DFT results

With r²SCAN, we obtain for Mg4CdZnO6 in Pm a computed band-gap energy of 2.11 eV.

Calculations on Al2Ga2Te3O3 in #8 with rVV10 (remark: doubtful) yield an electronic DOS in a window of about ±0.2 eV centered on the Fermi energy of 0.276 states/eV per atom.

With HSE06, we obtain for In5Mg3Pt4 in #215 a volume per atom of 21.3 Å^3/atom.

With PBEsol, we obtain for ordered TaAs1.25P0.75 in #1 a vt (polycrystal) of 3.366 km s⁻¹ and a θD from elastic constants of 432.1 K.

With r²SCAN+D3(BJ), we obtain for InBiO3 in #148 a direction-averaged optical dielectric constant of 5.661, a static refractive index n(0) averaged over directions of 2.379 and an optical anisotropy Δn (ne − no) of -0.066.

Calculations on Au2TlSb in #6 with PBEsol yield a lowest optical-branch frequency at the BZ center (negative for an imaginary mode) of 35.82 cm⁻¹.

With HSE06, we obtain for ordered K0.5Li0.5CuBr2 in #23 (-0.5% uniaxial strain along [010]) (remark: without LO-TO splitting) a maximum zone-center phonon frequency (no LO-TO splitting) of 300 cm⁻¹.

With r²SCAN, we obtain for In2Ni3Ti in #123 a basal-plane resistivity due to electron-phonon scattering at 300 K of 17.44 micro-ohm cm, a 300 K lattice-scattering resistivity along c of 60.55 micro-ohm cm, a λep of 0.309 and a mean free path of electrons at 300 K of 8.272 nm.

Calculations on AsNO in #24 with HSE06 yield a volume per atom of 15.2 Å^3/atom.

With r²SCAN+rVV10, we obtain for ordered Sn0.25Si0.75 in #187 an electronic DOS in a window of about ±0.2 eV centered on the Fermi energy of 0.103 states/eV per atom.

Calculations on RhAuMg2 in #225 with HSEsol+SOC yield a computed band-gap energy of 0.00 eV.

Calculations on AgBaP in #187 (-1.5% uniaxial strain along [0001]) with HSE06 yield a mean transverse normal strain of 0.208 %.

With PBEsol, we obtain for ordered BaCa4Zn0.5Cd0.5 in #139 an electronic DOS in a window of about ±0.4 eV centered on the Fermi energy of 1.169 states/eV per atom, a polycrystalline shear modulus in the Voigt-Reuss-Hill approximation of 10.27 GPa, an aggregate Young's modulus Y (VRH) of 26.04 GPa, a frequency of the highest optical mode at Γ in the computed cell of 176.7 cm⁻¹, a ΔE_mix vs. P4/mmm BaCa4Zn and P4/mmm BaCa4Cd of 2.324 meV per atom and a VRH Poisson's ratio of 0.267.

With PET-MAD-S 1.6+D3(BJ) (machine-learned potential), we obtain for LaYLuF3Br6 in Cm a polycrystalline shear modulus in the Voigt-Reuss-Hill approximation of 14.21 GPa, an aggregate Young's modulus Y (VRH) of 35.78 GPa, a frequency of the highest optical mode at Γ in the computed cell of 502.1 cm⁻¹, a ΔE_mix vs. C2/m YLu2F3Br6 and C2/m La2YF3Br6 of 4.075 meV per atom and a VRH Poisson's ratio of 0.259.

With PBEsol, we obtain for ordered Ga0.5In0.5S0.5Se0.5 in #160 a lowest optical-branch frequency at the BZ center (negative for an imaginary mode) of 51.74 cm⁻¹.

Calculations on SrCaMgAsSb in Cmc21 with r²SCAN yield a volume per atom of 29.7 Å^3/atom.